DFT results

With r2SCAN, we obtain for AlSi [F-43m] an enthalpy of formation of 0.45 eV per atom.
Calculations on La₄CuP₄O [C2/m] with r2SCAN+rVV10 yield an enthalpy of formation of -1.84 eV per atom.
With r2SCAN, we obtain for LaTi4Pd2 [P4/nmm] an enthalpy of formation of -0.39 eV per atom.
Calculations on NaFe₃O₅ [F23] with r2SCAN+U yield an enthalpy of formation of -1.59 eV per atom.
Calculations on K₄AgCuSiF₁₂ [I4₁md] with r2SCAN+U+rVV10 yield an enthalpy of formation of -2.78 eV per atom.
Calculations on TlAg₂AsS₄ [I4̄2m] with r2SCAN yield an enthalpy of formation of -0.23 eV per atom.
With r2SCAN+U, we obtain for NbV2O6 [Cmcm] an enthalpy of formation of -2.49 eV per atom.
Calculations on yttrium oxide [P6₃/mmc] with r2SCAN yield an enthalpy of formation of -3.75 eV per atom. In the lab, Y2O3 (C) shows a formation enthalpy of -1905.3 kJ/mol (298 K).
Calculations on MgHf₃Mo [P3] with r2SCAN yield an enthalpy of formation of -0.02 eV per atom.
Calculations on Sn₂Nb₂O₅ [P2₁] with r2SCAN+rVV10 yield an enthalpy of formation of -2.21 eV per atom.
Calculations on Al2Te3 [C2/m] (no spin) with r2SCAN+rVV10 yield an enthalpy of formation of -0.49 eV per atom. Measurements on Al2Te3 (phase not stated) find a formation enthalpy of -76.2 kcal/mol, or -0.661 eV/atom (298 K, calorimetry).
With r2SCAN+rVV10, we obtain for Cs₂ErInBr₂Cl₄ [P4/mnc] an enthalpy of formation of -2.13 eV per atom.
With r2SCAN, we obtain for beta-Mn-type Mo₃Al₂C an enthalpy of formation of -0.20 eV per atom.
With r2SCAN+rVV10, we obtain for Li₂HgSnSe₄ [Pmn2₁] an enthalpy of formation of -0.79 eV per atom.
Calculations on YZn₂MoO₆ [R3̄m] with r2SCAN yield an enthalpy of formation of -2.20 eV per atom.
Calculations on Mo₁₀P₇ [P6̄] (no spin) with r2SCAN+rVV10 yield an enthalpy of formation of -0.55 eV per atom.
Calculations on SrCuScF₆ [C2/m] with r2SCAN yield an enthalpy of formation of -3.48 eV per atom.
Calculations on Zr3TiN5 [Cmcm] with r2SCAN yield an enthalpy of formation of -1.82 eV per atom.
Calculations on ScMg2Si2 [P63/mmc] with r2SCAN yield an enthalpy of formation of -0.31 eV per atom.
With r2SCAN, we obtain for Co₂AlGe [Fm3̄m] an enthalpy of formation of -0.27 eV per atom.
Calculations on GeSb₂S₇ [P1] with r2SCAN+rVV10 yield an enthalpy of formation of -0.24 eV per atom.
Calculations on Ni₆Fe₁₀O₂₁ [P3̄] with r2SCAN+U yield an enthalpy of formation of -1.52 eV per atom.
With r2SCAN+rVV10, we obtain for ScSbN [Pmma] an enthalpy of formation of -1.46 eV per atom.
Calculations on SrCu₃O₃ [P6₁22] with r2SCAN yield an enthalpy of formation of -1.30 eV per atom.
Calculations on SrCoPdAs₂ [I4̄m2] with r2SCAN yield an enthalpy of formation of -0.68 eV per atom.
With r2SCAN+rVV10, we obtain for Sn2NbTe6 [P2/m] an enthalpy of formation of -0.28 eV per atom.
With r2SCAN, we obtain for Co₃Rh₄Sb [P4/mmm] an enthalpy of formation of -0.06 eV per atom.
Calculations on In₂Ge₂Te₅ [P1] with r2SCAN+rVV10 yield an enthalpy of formation of -0.24 eV per atom.
Calculations on BaAuInO4 [P21/c] with r2SCAN yield an enthalpy of formation of -1.65 eV per atom.
With r2SCAN+rVV10, we obtain for FePdSnGeS₄ [Pc] an enthalpy of formation of -0.46 eV per atom.
With HSE06, we obtain for YZnAsO [P4/nmm] an enthalpy of formation of -1.96 eV per atom.
With r2SCAN, we obtain for Cs₄SnGe₈ [Pmn2₁] an enthalpy of formation of -0.22 eV per atom.